{"compound": "cleavage of the Mo–O bond by HBr in water for the MoO2(OH)-OMoO2OH cluster model of MoO3", "system": "3 further explicit waters, etchant at 1 mol/L, its parts already together, a path on which the metal first binds the new group", "method": "LC-ωPBE-D3(BJ)/SMD//B3LYP-D4", "remark": "this method missed its lab check; the vibrations don't confirm a saddle; includes the metal's uptake of water; the metal may hold too few waters; forms with a further bridge, which can be much lower, were left out", "Gibbs free energy of TS2 (Mo–O bond cleavage) relative to the separated reactants at 25 °C [kJ mol⁻¹]": 50.1}
{"compound": "m-ZrO2(-111) hydroxylated with 4.5 bridging OH nm⁻²", "system": "tetrakis(dimethylamido)hafnium adsorbed on a full inhibitor layer of (dimethylamino)trimethylsilane (bound by SiMe3(NMe2) + H* → SiC3H9* + C2H7N; 3.0 per nm²), less one molecule per cell,, 1.33 nm² cell", "method": "rev-vdW-DF2//r2SCAN+rVV10", "remark": "not checked against measurements; includes a rearrangement of the surface", "ΔE_ads for the molecularly adsorbed state (negative = stable) [eV]": -0.46}